r²SCAN predicts that tetragonal Ag1 Ba2 In4 Pt3 [P-4m2] has an electron occupation of the 5p subshell per barium atom of 6.0, a barycentre of the filled part of the Ba 5p band referenced to the Fermi energy of -13.64 eV, an electron occupation of the 5d subshell per platinum atom of 9.2, a barycentre of the filled part of the Pt 5d band referenced to the Fermi energy of -2.91 eV, an electron occupation of the 4d subshell per silver atom of 9.8 and a barycentre of the filled part of the Ag 4d band referenced to the Fermi energy of -5.28 eV.
r²SCAN gives Ca2Ni3RhGa4 [P-4m2] an electron occupation of the 4p subshell per gallium atom of 2.5 and a barycentre of the filled part of the Ga 4p band referenced to the Fermi energy of -2.90 eV.
r²SCAN predicts that monoclinic Cu1 Pd3 Sr3 [C2/m] has an electron occupation of the 4d subshell per palladium atom of 9.7, a barycentre of the filled part of the Pd 4d band referenced to the Fermi energy of -2.59 eV, an electron occupation of the 3d subshell per copper atom of 9.8 and a barycentre of the filled part of the Cu 3d band referenced to the Fermi energy of -2.44 eV.
r²SCAN+rVV10 gives Sr2Pd2Bi [Immm] an electron occupation of the 4d subshell per palladium atom of 9.6, a barycentre of the filled part of the Pd 4d band referenced to the Fermi energy of -2.65 eV, an electron occupation of the 6s subshell per bismuth atom of 1.8, a barycentre of the filled part of the Bi 6s band referenced to the Fermi energy of -11.10 eV, an electron occupation of the 6p subshell per bismuth atom of 4.2 and a barycentre of the filled part of the Bi 6p band referenced to the Fermi energy of -2.58 eV.
r²SCAN+U gives Cs2InV2F7 [I4/mmm] an electron occupation of the 5p subshell per cesium atom of 5.9, a Cs 5p-band center vs. VBM (occupied states) of -9.12 eV, an electron occupation of the 5s subshell per indium atom of 1.9, an In 5s-band center vs. VBM (occupied states) of -3.23 eV, an electron occupation of the 5p subshell per indium atom of 0.4 and an In 5p-band center vs. VBM (occupied states) of -6.17 eV.
r²SCAN gives Hf2ZrGaN [Cmcm] an electron occupation of the 4p subshell per gallium atom of 2.5, a barycentre of the filled part of the Ga 4p band referenced to the Fermi energy of -2.38 eV, an electron occupation of the 2p subshell per nitrogen atom of 4.0 and a barycentre of the filled part of the N 2p band referenced to the Fermi energy of -5.22 eV.
r²SCAN+rVV10 gives trigonal S2 Se4 V1 W2 [P3m1] an electron occupation of the 3p subshell per sulfur atom of 4.5 and a barycentre of the filled part of the S 3p band referenced to the Fermi energy of -3.43 eV.
r²SCAN+rVV10 predicts that Tl3Br2Cl [Immm] has an electron occupation of the 6s subshell per thallium atom of 1.9, a Tl 6s-band center vs. VBM (occupied states) of -3.86 eV, an electron occupation of the 6p subshell per thallium atom of 0.8, an electron occupation of the 4p subshell per bromine atom of 5.4, a Br 4p-band center vs. VBM (occupied states) of -2.04 eV and an electron occupation of the 3p subshell per chlorine atom of 5.4.
r²SCAN+rVV10 predicts that orthorhombic CH6CdCl3N3 [Pnma] has an electron occupation of the 4d subshell per cadmium atom of 10, a Cd 4d-band center vs. VBM (occupied states) of -6.53 eV, an electron occupation of the 2p subshell per carbon atom of 1.8, a C 2p-band center vs. VBM (occupied states) of -5.91 eV, an electron occupation of the 2p subshell per nitrogen atom of 4.2 and a N 2p-band center vs. VBM (occupied states) of -4.71 eV.
r²SCAN gives tetragonal Ag2 Ca1 Zn4 [I4/mmm] an electron occupation of the 4d subshell per silver atom of 9.9, a barycentre of the filled part of the Ag 4d band referenced to the Fermi energy of -5.12 eV, an electron occupation of the 3d subshell per zinc atom of 10 and a barycentre of the filled part of the Zn 3d band referenced to the Fermi energy of -7.53 eV.
r²SCAN predicts that Rb2PaF7 [C2/c] has an electron occupation of the 2p subshell per fluorine atom of 5.5 and a F 2p-band center vs. VBM (occupied states) of -1.28 eV.
r²SCAN predicts that tetragonal Bi1 La3 Sn4 [I4/mcm] has an electron occupation of the 5d subshell per lanthanum atom of 2.1, an electron occupation of the 4f subshell per lanthanum atom of 0.2, a barycentre of the filled part of the La 4f band referenced to the Fermi energy of -1.37 eV, an electron occupation of the 5s subshell per tin atom of 1.4, a barycentre of the filled part of the Sn 5s band referenced to the Fermi energy of -7.48 eV and an electron occupation of the 5p subshell per tin atom of 2.6.
r²SCAN predicts that orthorhombic Ge1 La6 Sn2 [Amm2] has an electron occupation of the 5p subshell per tin atom of 2.9, a barycentre of the filled part of the Sn 5p band referenced to the Fermi energy of -1.60 eV, an electron occupation of the 4s subshell per germanium atom of 1.3, a barycentre of the filled part of the Ge 4s band referenced to the Fermi energy of -7.96 eV, an electron occupation of the 4p subshell per germanium atom of 2.9 and a barycentre of the filled part of the Ge 4p band referenced to the Fermi energy of -1.87 eV.
r²SCAN predicts that monoclinic Gd1 O6 Sr2 Ta1 [C2/m] has an electron occupation of the 5d subshell per gadolinium atom of 1.3, a Gd 5d-band center vs. VBM (occupied states) of -2.46 eV, an electron occupation of the 4f subshell per gadolinium atom of 7.1, a Gd 4f-band center vs. VBM (occupied states) of -1.73 eV, an electron occupation of the 5d subshell per tantalum atom of 2.3 and a Ta 5d-band center vs. VBM (occupied states) of -3.37 eV.
r²SCAN+rVV10 predicts that triclinic C7H11KO9S [P-1] has an electron occupation of the 2p subshell per oxygen atom of 4.9, an O 2p-band center vs. VBM (occupied states) of -3.95 eV, an electron occupation of the 3p subshell per sulfur atom of 1.5 and a S 3p-band center vs. VBM (occupied states) of -7.00 eV.
r²SCAN gives trigonal Ag1 F6 Te1 Tl1 [P3] an electron occupation of the 6s subshell per thallium atom of 1.9, a Tl 6s-band center vs. VBM (occupied states) of -1.69 eV, an electron occupation of the 6p subshell per thallium atom of 0.4, a Tl 6p-band center vs. VBM (occupied states) of -3.48 eV, an electron occupation of the 4d subshell per silver atom of 9.9 and an Ag 4d-band center vs. VBM (occupied states) of -0.67 eV.
r²SCAN+U+rVV10 predicts that orthorhombic Fe1 I3 Tl1 [Pnma] has an electron occupation of the 6s subshell per thallium atom of 2.0, a Tl 6s-band center vs. VBM (occupied states) of -4.17 eV, an electron occupation of the 6p subshell per thallium atom of 1.0, an electron occupation of the 3d subshell per iron atom of 6.3, a Fe 3d-band center vs. VBM (occupied states) of -4.08 eV and an electron occupation of the 5p subshell per iodine atom of 5.4.
r²SCAN+rVV10 predicts that rhombohedral Ce1 K3 Se8 Y3 [R-3m] has an electron occupation of the 4p subshell per selenium atom of 4.8 and a Se 4p-band center vs. VBM (occupied states) of -1.36 eV.
r²SCAN gives tetragonal Ag1 N1 Ti1 Zr2 [P4/mmm] an electron occupation of the 4d subshell per zirconium atom of 3.0, a barycentre of the filled part of the Zr 4d band referenced to the Fermi energy of -2.07 eV, an electron occupation of the 3d subshell per titanium atom of 2.7, a barycentre of the filled part of the Ti 3d band referenced to the Fermi energy of -1.63 eV, an electron occupation of the 4d subshell per silver atom of 9.7 and a barycentre of the filled part of the Ag 4d band referenced to the Fermi energy of -5.04 eV.
r²SCAN+rVV10 predicts that triclinic C14H13CuN5O2 [P-1] has an electron occupation of the 2p subshell per nitrogen atom of 3.3, a N 2p-band center vs. VBM (occupied states) of -5.10 eV, an electron occupation of the 1s subshell per hydrogen atom of 0.7 and a H 1s-band center vs. VBM (occupied states) of -6.36 eV.
r²SCAN predicts that monoclinic Cl1 O3 Rb1 U1 [P21/m] has an electron occupation of the 4p subshell per rubidium atom of 6.0, a Rb 4p-band center vs. VBM (occupied states) of -8.95 eV, an electron occupation of the 6d subshell per uranium atom of 1.7, a U 6d-band center vs. VBM (occupied states) of -3.40 eV, an electron occupation of the 5f subshell per uranium atom of 2.6 and a U 5f-band center vs. VBM (occupied states) of -1.99 eV.
r²SCAN predicts that monoclinic C3 Nb2 Si3 V4 [C2/c] has an electron occupation of the 4d subshell per niobium atom of 4.2, a barycentre of the filled part of the Nb 4d band referenced to the Fermi energy of -3.61 eV, an electron occupation of the 3d subshell per vanadium atom of 3.9, a barycentre of the filled part of the V 3d band referenced to the Fermi energy of -2.87 eV, an electron occupation of the 3p subshell per silicon atom of 2.8 and a barycentre of the filled part of the Si 3p band referenced to the Fermi energy of -4.17 eV.
r²SCAN predicts that YMg3Cu2 [P63/mmc] has an electron occupation of the 4d subshell per yttrium atom of 2.6, a barycentre of the filled part of the Y 4d band referenced to the Fermi energy of -1.66 eV, an electron occupation of the 3d subshell per copper atom of 9.8 and a barycentre of the filled part of the Cu 3d band referenced to the Fermi energy of -2.99 eV.
r²SCAN predicts that K3Zr(SO4)F5·H2O [P21/c] has an electron occupation of the 3p subshell per potassium atom of 6.0, a K 3p-band center vs. VBM (occupied states) of -10.40 eV, an electron occupation of the 4d subshell per zirconium atom of 1.6, a Zr 4d-band center vs. VBM (occupied states) of -3.51 eV, an electron occupation of the 1s subshell per hydrogen atom of 0.4 and a H 1s-band center vs. VBM (occupied states) of -6.10 eV.
r²SCAN gives beta-K2SO4-type Ba2SiO4 an electron occupation of the 5p subshell per barium atom of 5.9, a Ba 5p-band center vs. VBM (occupied states) of -10.44 eV, an electron occupation of the 3p subshell per silicon atom of 0.9, a Si 3p-band center vs. VBM (occupied states) of -3.19 eV, an electron occupation of the 2p subshell per oxygen atom of 5.3 and an O 2p-band center vs. VBM (occupied states) of -1.68 eV.
r²SCAN gives tetragonal In1 Pt9 Sc2 [P4/mmm] an electron occupation of the 3d subshell per scandium atom of 1.8, a barycentre of the filled part of the Sc 3d band referenced to the Fermi energy of -3.08 eV, an electron occupation of the 5d subshell per platinum atom of 9.0, a barycentre of the filled part of the Pt 5d band referenced to the Fermi energy of -3.30 eV, an electron occupation of the 5s subshell per indium atom of 1.2 and a barycentre of the filled part of the In 5s band referenced to the Fermi energy of -6.15 eV.
r²SCAN+rVV10 predicts that triclinic C15H17AgN2O2S [P-1] has an electron occupation of the 4d subshell per silver atom of 9.8, an Ag 4d-band center vs. VBM (occupied states) of -2.31 eV, an electron occupation of the 2p subshell per carbon atom of 2.9, a C 2p-band center vs. VBM (occupied states) of -4.84 eV, an electron occupation of the 2p subshell per oxygen atom of 4.8 and an O 2p-band center vs. VBM (occupied states) of -3.60 eV.
r²SCAN gives tetragonal Ge4 La2 Pd1 Pt3 [P-4m2] an electron occupation of the 5d subshell per lanthanum atom of 2.1, a barycentre of the filled part of the La 5d band referenced to the Fermi energy of -2.78 eV, an electron occupation of the 4f subshell per lanthanum atom of 0.2, a barycentre of the filled part of the La 4f band referenced to the Fermi energy of -2.18 eV, an electron occupation of the 4d subshell per palladium atom of 9.2 and a barycentre of the filled part of the Pd 4d band referenced to the Fermi energy of -3.42 eV.
r²SCAN predicts that A15 Fe [Pm-3n] has an electron occupation of the 3d subshell per iron atom of 6.8 and a barycentre of the filled part of the Fe 3d band referenced to the Fermi energy of -2.44 eV.
r²SCAN predicts that rhombohedral Ga2 Ni3 Zn2 [R-3m] has an electron occupation of the 3d subshell per nickel atom of 9.0, a barycentre of the filled part of the Ni 3d band referenced to the Fermi energy of -2.01 eV, an electron occupation of the 3d subshell per zinc atom of 10, a barycentre of the filled part of the Zn 3d band referenced to the Fermi energy of -7.27 eV, an electron occupation of the 4s subshell per gallium atom of 1.3 and a barycentre of the filled part of the Ga 4s band referenced to the Fermi energy of -7.21 eV.
r²SCAN predicts that monoclinic Cu1 Hf4 Ni1 P2 [Pm] has an electron occupation of the 5d subshell per hafnium atom of 3.2, a barycentre of the filled part of the Hf 5d band referenced to the Fermi energy of -2.40 eV, an electron occupation of the 3d subshell per nickel atom of 8.7, a barycentre of the filled part of the Ni 3d band referenced to the Fermi energy of -2.49 eV, an electron occupation of the 3d subshell per copper atom of 9.6 and a barycentre of the filled part of the Cu 3d band referenced to the Fermi energy of -4.01 eV.
r²SCAN predicts that tetragonal Ga1 Pt2 Sb1 Zr2 [I-42d] has an electron occupation of the 4d subshell per zirconium atom of 3.0, a Zr 4d-band center vs. VBM (occupied states) of -2.27 eV, an electron occupation of the 5d subshell per platinum atom of 8.8, a Pt 5d-band center vs. VBM (occupied states) of -3.88 eV, an electron occupation of the 4s subshell per gallium atom of 1.2 and a Ga 4s-band center vs. VBM (occupied states) of -6.20 eV.